Q: What does r²SCAN give for Sn3Co2Te3 in R-3, No. 148?
A: The ΔH_f is -0.21 eV/atom.